Computed values

PBEsol+DMFT gives rhombohedral PdPt3Se8 in R-3, No. 148 (biaxially strained by +0.8% in the (0001) plane) a maximum dynamically screened moment of a d shell in the paramagnetic state of 0.066 μ_B, a largest instantaneous d-shell magnetic moment of 0.875 μ_B and a mass enhancement factor of 1.016.

PBEsol+DMFT gives orthorhombic Al10MoPt2Ti2W in Fmm2, No. 42 (under an applied pressure of 5 GPa) a maximum dynamically screened moment of a d shell in the paramagnetic state of 0.205 μ_B, a largest instantaneous d-shell magnetic moment of 1.702 μ_B and a mass enhancement factor of 1.098.

PBEsol+DMFT gives SrCuTeO6 in P-31c a maximum dynamically screened moment of a d shell in the paramagnetic state of 0.272 μ_B, a largest instantaneous d-shell magnetic moment of 0.984 μ_B and a mass enhancement factor of 1.283.

PBEsol+DMFT predicts that trigonal CaO6SeTi in P-31c, No. 163 has a maximum dynamically screened moment of a d shell in the paramagnetic state of 0.000 μ_B and a largest instantaneous d-shell magnetic moment of 1.142 μ_B.

PBEsol+DMFT predicts that tetragonal Ge2LuNi2 in I4/mmm, No. 139 has a maximum dynamically screened moment of a d shell in the paramagnetic state of 0.080 μ_B, a largest instantaneous d-shell magnetic moment of 0.986 μ_B and a mass enhancement factor of 1.206.

PBEsol+DMFT predicts that orthorhombic Cl2CrF in Immm, No. 71 (biaxially strained by +1% in the (001) plane) has a maximum dynamically screened moment of a d shell in the paramagnetic state of 3.011 μ_B and a largest instantaneous d-shell magnetic moment of 3.146 μ_B.

PBEsol+DMFT gives orthorhombic Mo4W3 in Fmm2, No. 42 a maximum dynamically screened moment of a d shell in the paramagnetic state of 0.109 μ_B, a largest instantaneous d-shell magnetic moment of 1.751 μ_B and a mass enhancement factor of 1.065.

PBEsol+DMFT predicts that TiP4 in Cmmm has a maximum dynamically screened moment of a d shell in the paramagnetic state of 0.212 μ_B, a largest instantaneous d-shell magnetic moment of 1.621 μ_B and a mass enhancement factor of 1.158.